Simulation summary

crystal, system, theory, remark, mean static electronic polarizability [Å³]
gaseous SiCl2BrI, name: bromodichloroiodosilane, ωB97M-V without VV10//ωB97X-D3(BJ), not checked against measurements, 15.8
gaseous HfCp(NMe2)3, name: (cyclopentadienyl)tris(dimethylamido)hafnium, ωB97M-V without VV10//ωB97X-D3(BJ), not checked against measurements, 29.2
gaseous Cu(nacnac)(CO), "name: carbonyl(N,N'-dimethyl-2,4-pentanediiminato)copper", ωB97M-V without VV10//ωB97X-D3(BJ), not checked against measurements, 22.4
gaseous MoCl4(NCMe)2, name: bis(acetonitrile)tetrachloromolybdenum, ωB97M-V without VV10//ωB97X-D3(BJ), not checked against measurements, 26.0
gaseous AlBr3(thf), name: tribromo(tetrahydrofuran)aluminium, ωB97M-V without VV10//ωB97X-D3(BJ), not checked against measurements, 20.2
gaseous SiF(NH2), name: amidofluorosilicon, ωB97M-V without VV10//ωB97X-D3(BJ), not checked against measurements, 5.97
gaseous P(SiH3)3, name: tris(silyl)phosphine, ωB97M-V without VV10//ωB97X-D3(BJ), not checked against measurements, 16.9
gaseous SeOCl, name: chlorooxoselenium, ωB97M-V without VV10//ωB97X-D3(BJ), not checked against measurements, 6.89
gaseous IrH2F2, name: difluorodihydridoiridium, ωB97M-V without VV10//ωB97X-D3(BJ), not checked against measurements, 5.65
gaseous Mo(NtBu)2Br, name: bromobis(tert-butylimido)molybdenum, ωB97M-V without VV10//ωB97X-D3(BJ), not checked against measurements, 27.9
gaseous SnH3(SiMe3), name: trihydrido(trimethylsilyl)tin, ωB97M-V without VV10//ωB97X-D3(BJ), not checked against measurements, 16.6
gaseous HfF4(PMe3), name: tetrafluoro(trimethylphosphine)hafnium, ωB97M-V without VV10//ωB97X-D3(BJ), not checked against measurements, 14.7